Calculated properties

## H2O* → OH* + H* step on an Ir(111) slab with 2.5 Me-amd per nm² already adsorbed, 1.61 nm² cell, Me-amd: N,N'-dimethylacetamidinate
RPBE//rev-vdW-DF2 results
reaction barrier measured from the adsorbed reactant: 1.12 eV
activation barrier for the back reaction starting from separately adsorbed products: 0.49 eV
transition-state energy relative to the gas-phase reactant: 0.74 eV

## splitting of adsorbed Rh(acac)(CO)2 into Rh(CH3C(O)CHC(CH2)O)(CO)2* and H* on Rh(211) with a preadsorbed NH density of 7.9 per nm², 1.78 nm² cell, acac: acetylacetonate
optB88-vdW//rev-vdW-DF2 results
remark: the same calculation in rev-vdW-DF2 missed its lab check on clean surfaces' barriers
reaction barrier measured from the adsorbed reactant: 1.71 eV
transition-state energy relative to the gas-phase reactant: -0.34 eV

## loss of one H atom from adsorbed CHNH to the Al/Ru-terminated RuAl(110) surface, leaving HCN* and H*
RPBE//rev-vdW-DF2 results
reaction barrier measured from the adsorbed reactant: 1.23 eV

## HCHO* dissociation to CH2* + O* on I/Mo(110) with 6.2 I atoms/nm², surface cell area 1.12 nm²
optB88-vdW//rev-vdW-DF2 results
remark: the same calculation in rev-vdW-DF2 missed its lab check on clean surfaces' barriers
reaction barrier measured from the adsorbed reactant: 0.37 eV
activation barrier for the back reaction starting from separately adsorbed products: 2.09 eV
transition-state energy relative to that on the clean surface, both referenced to the gas phase: 0.89 eV

## the reaction HCOOH* → HCO* + OH* on Ru(0001) precovered with 3.1 Me-amd per nm², 1.59 nm² cell, Me-amd: N,N'-dimethylacetamidinate
r2SCAN+rVV10//rev-vdW-DF2 results
remark: the same calculation in rev-vdW-DF2 missed its lab check on clean surfaces' barriers
reaction barrier measured from the adsorbed reactant: 0.28 eV